Calculated properties

| Compound | Symmetry | Case | Functional | Remark | Result |
|---|---|---|---|---|---|
| Mg3Y2 (110) | P4/mmm, #123 | 10.5 Å film | hybrid DFT (HSE06) | doubtful: it includes the strain energy of another functional's geometry | γ_surf 0.94 J m-2 |
| MgSc4C2S | P-6m2 | (11-20) surface, 8.4 Å film | hybrid DFT (HSE06) | - | density of states within about 0.2 eV of the Fermi energy 0.338 states/eV per atom |
| PdHg (001) | P213, #198 | 5.2 Å film | hybrid DFT (HSE06) | doubtful | density of states within about 0.2 eV of the Fermi energy 0.291 states/eV per atom |
| Zr2TiPdNi3P4 | Pm | - | DFT (PBEsol) | - | calculated VBM–CBM gap 0.00 eV |
| CsAlSe2 | C2/c | (001) surface, 5.5 Å film | WC | - | valence band maximum below the vacuum level 4.74 eV |
| AuCu5Sn6 (11-20) | P-31m, #162 | 10.8 Å film | DFT (r2SCAN) | - | density of states within about 0.2 eV of the Fermi energy 0.387 states/eV per atom |
| chalcopyrite CdSiAs2 | - | point defect Y_{Cd}, 1 in 8 | r²SCANh | doubtful | net spin magnetic moment per cell 0.497 Bohr magnetons; highest spin moment of any atom 0.072 Bohr magnetons |
| L21 FeCo2Ge | - | point defect Pb_{Ge}, 12.5% Pb | PBEsol+DMFT | - | highest long-lived on-site d-electron moment in the paramagnetic (PM) phase 2.580 Bohr magnetons; maximum instantaneous local moment of a d shell 2.763 Bohr magnetons |
| La2PdGe2 | C2/m, #12 | - | DFT (PBEsol) | - | Debye temperature from elastic constants 218.6 K |
| Hf6VAs2 | P-62m, #189 | - | PBEsol+DMFT | - | highest long-lived on-site d-electron moment in the paramagnetic (PM) phase 0.244 Bohr magnetons; maximum instantaneous local moment of a d shell 1.878 Bohr magnetons; mass enhancement m*/m 1.061 |
| SrMg3SnN4 | Cm, #8 | - | WC | doubtful | hole effective mass mh* harmonically averaged over directions 1.113 m₀ |
| Pt2Si | P31m, #157 | point defect Pb_{Pt} (11-fold site), 1 in 18 | mBEEF | - | density of states within about 0.4 eV of the Fermi energy 0.204 states/eV per atom |
| Ti5Mo5Ge3Si3 | Cm, #8 | point defect Zr_{Ti} (next to 2 Ge, 2 Mo, 3 Si and 4 Ti), 1 in 10 | DFT (r2SCAN) | - | ΔE_sub 0.12 eV |
| NiCuZnAl | P4mm | (110) surface, 8.2 Å film | DFT (PBEsol) | - | density of states within about 0.2 eV of the Fermi energy 0.399 states/eV per atom |
| A15 V3Pd | Pm-3n, #223 | point defect Mo_{V}, 16.7% Mo | r²SCAN+D3(BJ) | - | density of states within about 0.4 eV of the Fermi energy 1.192 states/eV per atom |
| TiCo2Al2 | - | (100) film, about 11 Å thick | DFT (PBEsol) | - | density of states within about 0.2 eV of the Fermi energy 0.881 states/eV per atom; electron spin polarization in an energy window around EF -6.50 %; highest spin moment of any atom 1.274 Bohr magnetons |
| Y3Zn2Ga | P4/mmm, #123 | - | PET-OMAD-S (machine-learned potential) | without LO-TO splitting | maximum zone-center phonon frequency (no LO-TO splitting) 159 cm-1 |
| MgPb3Sn2Se6 | P3m1, #156 | - | DFT (r2SCAN) | - | formation energy per atom -0.69 eV/atom |
| LaIrSn3 (100) | I4mm, #107 | 9.5 Å film | optPBE-vdW | doubtful: it includes the strain energy of another functional's geometry | γ_surf 0.74 J m-2 |
| dolerophanite (Cu2SO5) | - | - | CAM-B3LYP | doubtful | calculated largest spacing between adjacent energy levels near the Fermi level 6.306 eV |
| LaCe3Ni4Bi4 | P-43m, #215 | - | DFT (r2SCAN) | - | net magnetic moment μ 0.22 μB/atom |
| Nb6CuAs2 | P-62m, #189 | - | AM05 | - | cell volume per atom 16.3 A^3/atom |
| RbBaRhF6 | F-43m, #216 | - | DD-r²SCANH | - | calculated largest spacing between adjacent energy levels near the Fermi level 7.762 eV; calculated electronic gap between occupied and empty levels 7.762 eV |
| HfPtAl | P-62m, #189 | - | rev-vdW-DF2 | doubtful: it includes the strain energy of another functional's geometry | formation energy per atom -1.06 eV/atom |